With r²SCAN+rVV10, we obtain for Bi$_{2}$ScO$_{4}$Cl (P4/mmm) a V/N of 15.5 Å3/atom. With r2SCAN meta-GGA, we obtain for barium zinc silicide (BaZnSi) (P6$_{3}$/mmc) a ρ of 4.75 g/cm³, an energy above the convex hull of competing phases of -30 meV per atom, an atomization energy per atom of 3.19 eV per atom and a total density of states (TDOS) at E$_{F}$ of 0.21 per eV per atom. With r2SCAN meta-GGA, we obtain for potassium copper aluminum fluoride (KCuAlF$_{6}$) (P4mm) a calculated smallest direct band-gap energy E$_{g}$,dir of 1.33 eV. Calculations on pyrochlore Lu$_{2}$Sn$_{2}$O$_{7}$ with DD-RSH-CAM with spin-orbit coupling yield a calculated DD-RSH-CAM minimum direct gap minus fundamental gap of 0.00 eV.